Computed values

crystal	space group	case	theory	average electron effective mass [m_0]	measured
Co3Li2O8Ta	R-3m, no. 166	-	GGA-PBEsol	2.00	-
Ge2S5Sb2	P-3m1, no. 164	-	rev-vdW-DF2	0.22	-
rock-salt SSr	-	-	GLLB-SC	0.46	-
O2Si	C222_1, no. 20	(100) biaxial strain, ε∥ = -4.5%, ε⊥ = 0	GGA-PBEsol	0.53	O2Si (amorphous): electron mass = 0.5 m_e (film, tunnelling effective mass, thermally grown thin oxide, Fowler-Nordheim tunnelling)
Al2As3Ga2P	P-4m2, no. 115	under biaxial strain of -0.5% in the (001) plane	optB88-vdW	0.11	-
Al3AsGaP3	Cm, no. 8	under biaxial strain of -1% in the (001) plane	GGA-PBEsol	0.33	-
S2Sc2Se	P-3m1, no. 164	-	LAK	1.30	-
KSrCO3F	P-6m2	on the lattice of KCaCO3F	vdW-DF-cx	0.61	-
α-BeCl2	Ibam	+1% biaxial strain in the (100) plane	GLLB-SC	0.69	-
Al2MgO6Si	P-3m1, no. 164	(0001) biaxial strain, ε∥ = +3%, ε⊥ = 0	LDA (VWN)	0.43	-
CsKGe2Br6	Pm	-3% uniaxial strain along [100]	r2SCAN meta-GGA	0.55	-
CdMg2O3	C2/m, no. 12	under biaxial strain of -1.5% in the (100) plane	DFT-LDA	0.28	-
AlBiO6Sr2	Fm-3m, no. 225	under 3 GPa	GGA-PBEsol	0.19	-
CdSe2Sn	-	2D sheet, uniaxial strain of +3% parallel to the shortest primitive vector, no Poisson relaxation	WC	0.33	-
O2Ti-II	-	under biaxial strain of -1.5% in the (010) plane	vdW-DF-cx	2.09	unstrained O2Ti (anatase, I41/amd): electron mass = 1 m_e (approximate)
BaO6PbZr2	P4/mmm, no. 123	[110] axis strained by +3%, remaining dimensions unchanged	GGA-PBEsol	0.46	-